First-principles data

Calculations on Sc2RuPdGa4 (Amm2) with r2SCAN yield a N(E_F) of 0.63 per eV per atom.

With r2SCAN+rVV10, we obtain for Eu2 Na1 Te3 (C2/c, no. 15) a N(E_F) of 1.02 per eV per atom.

With r2SCAN+rVV10, we obtain for Cl3 Pb1 (Pmmn, no. 59) a N(E_F) of 0.11 per eV per atom.

With r2SCAN, we obtain for Mg2Zn2In3 (Cmmm) a N(E_F) of 0.35 per eV per atom.

Calculations on Au5 Cu4 Zn1 (P4/mmm, no. 123) with r2SCAN yield a N(E_F) of 0.28 per eV per atom.

With r2SCAN, we obtain for Zr4Al11Ge (Pmmm) a N(E_F) of 0.29 per eV per atom.

Calculations on Au3 Mg4 Zn1 (P4/mmm, no. 123) with r2SCAN yield a N(E_F) of 0.29 per eV per atom.

With r2SCAN, we obtain for Ir2 Ni1 Sc4 Zn1 (R-3m, no. 166) a N(E_F) of 0.59 per eV per atom.

Calculations on Al16 Mg6 Ni7 (Fm-3m, no. 225) with r2SCAN yield a N(E_F) of 0.29 per eV per atom.

With r2SCAN, we obtain for F1 Pu1 S1 (P4/nmm, no. 129) a N(E_F) of 0.18 per eV per atom.

Calculations on Ru6 Sn1 Ti5 (Immm, no. 71) with r2SCAN yield a N(E_F) of 0.12 per eV per atom.

With r2SCAN, we obtain for Pd2 Pt6 V1 (C2/m, no. 12) a N(E_F) of 1.07 per eV per atom.